Computed values

Calculations on the (201) surface plane of InVO4 (Pnma) with r2SCAN+rVV10 yield a surface energy γ of 1.06 J/m2.

With r2SCAN+U+rVV10, we obtain for the (11-1) surface plane of Li2V4O11 (C2/m) (remark: perhaps lowered by a distortion) a surface energy γ of 0.60 J/m2.